Q: What does HSE06 hybrid DFT give for Cs2RbMg12As9 (cesium rubidium magnesium arsenide) (space group #65)?
A: The mean separation ⟨d⟩ between rubidium and its 20 closest neighbors is 4.196 angstrom.